Calculated properties

r2SCAN+D3(BJ) gives Al4S4BrClI2 (space group P1) an E_form of -1.29 eV per atom.

DFT (r2SCAN) gives V2FePt5 (space group Cmmm) (remark: doubtful: it includes the strain energy of another functional's geometry) an E_form of -0.52 eV per atom.

OFR2 predicts that ZrRhPdCu (space group Pmmm) has an E_form of -0.63 eV per atom.

PBEsol+D3(BJ) gives PbCd2Se2Te (space group Immm) (remark: doubtful: it includes the strain energy of another functional's geometry) an E_form of -0.35 eV per atom.

MACE-MPA-0 (machine-learned potential) gives TiFePtZn (space group F-43m) an E_form of -0.47 eV per atom.

DFT (r2SCAN) gives RuCo2NiAl2 (space group P3m1) (remark: doubtful) an E_form of -0.31 eV per atom.

PET-OMAD-S (machine-learned potential) predicts that Pb3Sn2HgS6 (space group C2/m) has an E_form of -0.43 eV per atom.

DFT (PBEsol) gives WAlGe (space group I4mm) an E_form of -0.08 eV per atom.

SevenNet-0 (machine-learned potential) predicts that U2AsN2 (space group P-3m1) has an E_form of -1.40 eV per atom.

PET-OMat-S (machine-learned potential) predicts that Ga3AlNP3 (space group Pmm2) has an E_form of -0.43 eV per atom.

DFT (r2SCAN) gives BaGe2As2 (space group P42mc) an E_form of -0.63 eV per atom.

DFT (r2SCAN) predicts that CuGeF6 (space group R-3) has an E_form of -2.31 eV per atom.

DFT (PBEsol) gives LaNi4Si (space group Cmmm) an E_form of -0.57 eV per atom.

LAK predicts that HfSnS4 (space group C2/m) (remark: doubtful: it includes the strain energy of another functional's geometry) has an E_form of -1.12 eV per atom.

hybrid DFT (HSE06) gives Sc2Se3 (space group Immm) an E_form of -1.46 eV per atom.

PBE+U gives Ba2GdMoO6 (space group P-1) an E_form of -3.08 eV per atom.

rev-vdW-DF2 gives SbInSeTe2 (space group R3m) an E_form of -0.25 eV per atom.

r2SCAN+rVV10 predicts that PtGe4 (space group P3121) has an E_form of -0.07 eV per atom.

DFT (PBEsol) predicts that GdAgAl4Ge2 (space group R-3m) has an E_form of -0.31 eV per atom.

vdW-DF3-opt1 gives Y4InS3 (space group I4/mmm) an E_form of -1.76 eV per atom.

MS1 gives Hf4InGaN2 (space group P-6m2) (remark: doubtful: it includes the strain energy of another functional's geometry) an E_form of -1.11 eV per atom.

rMS-RPBEl predicts that In5P4Sb (space group R3m) (remark: doubtful: it includes the strain energy of another functional's geometry) has an E_form of -0.15 eV per atom.

SevenNet-0 (machine-learned potential) predicts that VIr2 (space group Cmcm) has an E_form of -0.48 eV per atom.

MACE-MPA-0 (machine-learned potential) predicts that Cd6Se5S (space group P-62m) has an E_form of -0.46 eV per atom.

DFT (PBEsol) gives NiAg3O6 (space group Cmmm) an E_form of -0.11 eV per atom.

DFT (PBEsol) gives Ba3CoC4 (space group C2/m) an E_form of 0.00 eV per atom.

PET-OMat-S (machine-learned potential) predicts that BeZn6Se7 (space group R3m) has an E_form of -0.70 eV per atom.

DFT (r2SCAN) predicts that SrTaO3 (space group I4/mcm) has an E_form of -3.12 eV per atom.

DFT-LDA predicts that Rb2InBiCl6 (space group R3) (remark: doubtful: it includes the strain energy of another functional's geometry) has an E_form of -1.49 eV per atom.

DFT-LDA predicts that Mg3Pd3P4 (space group P-43m) has an E_form of -0.41 eV per atom.

BLYP gives Ir5Ga3 (space group Cmmm) (remark: doubtful: it includes the strain energy of another functional's geometry) an E_form of -0.08 eV per atom.

DFT (PBEsol) predicts that MgSnBi2 (space group Pmmn) has an E_form of -0.06 eV per atom.